Calculated properties

a-InGaZnO4 (low density, 5.24 g/cc), O atom (bonded to 2 In and 1 Ga at 1.81 to 2.12 Å), no defects, quench #8 by r²SCAN with semicore states (remark: such values missed their lab check; a learned potential made the glass) → ¹⁷O quadrupolar coupling constant C_Q 5.50 MHz
amorphous Ga2O3, O atom (bonded to 4 Ga; to 3 Ga without the defect; 3.27 Å from the defect) at an O vacancy (charge +2; the missing O was bonded to 3 Ga; nearest metals Ga at 2.0 Å, Ga at 2.1 Å, Ga at 2.7 Å, Ga at 3.0 Å and Ga at 3.0 Å) by DFT-r2SCAN (remark: such values missed their lab check; a learned potential made the glass) → ¹⁷O quadrupolar coupling constant C_Q 3.45 MHz, electric-field-gradient (EFG) asymmetry η 0.55
amorphous multicomponent oxide with In, Ga and Zn cations in a mole ratio of 2:1:1, O atom (bonded to 1 In and 2 Zn; 3.44 Å from the defect) at an O vacancy holding one H (charge -1; as H on metal; the missing O was bonded to 1 Ga and 2 Zn; nearest metals Zn at 1.6 Å, Ga at 1.6 Å, Zn at 2.2 Å, Zn at 2.6 Å and In at 3.3 Å) by HSE06 on r²SCAN geometries (remark: such values missed their lab check; a learned potential made the glass; the structure isn't a minimum in HSE06; it may ionize in a larger cell; metals trap two of the electrons, and in HSE06 such forms are almost never as stable as charge +1) → ¹⁷O quadrupolar coupling constant C_Q 4.85 MHz
amorphous multicomponent oxide with In, Ga and Zn cations in a mole ratio of 1:1:2, O atom (bonded to 1 In, 1 Ga and 2 Zn; 3.07 Å from the defect) at interstitial H (charge -1; as a hydroxyl; nearest metals Ga at 2.5 Å, In at 2.7 Å, Ga at 2.8 Å, In at 3.0 Å and Zn at 3.1 Å) by DFT-r2SCAN (remark: such values missed their lab check; a learned potential made the glass; the structure isn't a minimum in HSE06; metals trap two of the electrons, and in HSE06 such forms are almost never as stable as charge +1; includes a lasting rearrangement of the glass) → ¹⁷O quadrupolar coupling constant C_Q 2.48 MHz, electric-field-gradient (EFG) asymmetry η 0.10